{"compound": "In2Ga2N3Sb", "space_group": "Pm", "method": "GGA-PBEsol", "crystallographic density D_x [g/cc]": 6.736, "average distance from each atom to its closest neighbor [Å]": 2.122, "a-axis length [Å]": 4.953, "unit-cell parameter b [Å]": 3.331, "c lattice constant [Å]": 7.966, "β angle of the conventional unit cell [deg]": 92.01}
{"compound": "Ga2InO6Y", "space_group": "R3", "method": "GGA-PBE", "crystallographic density D_x [g/cc]": 6.069, "average distance from each atom to its closest neighbor [Å]": 2.061, "a-axis length [Å]": 5.406, "c lattice constant [Å]": 14.24, "mean bond length between the Y site and its 6 nearest neighbours [Å]": 2.285}